| compound | space group | case | method | remark | result |
|---|---|---|---|---|---|
| Ta$_{2}$Nb$_{2}$TeSe$_{7}$ | - | 2D slab | LDA | doubtful | E$_{vac}$ − E$_{F}$ 5.1 eV |
| AlIn3PAs3 | Pm | at 6 GPa | GW (G₀W₀@PBEsol) | - | theoretical band-gap energy 1.2 eV |
| LuNiFeO$_{4}$ | R3m | +1.2% biaxial strain in the (0001) plane | PET-OMat-S (machine-learned potential) | - | energy relative to the unstrained structure 2.626 meV atom⁻¹; ⟨σ$_{∥}$⟩ (tension positive) 2.795 GPa |
| Pb$_{2}$AlNbO$_{6}$ | Pmm2 | - | WC | doubtful: it includes the strain energy of another functional's geometry | ΔH$_{f}$ -2.4 eV per atom |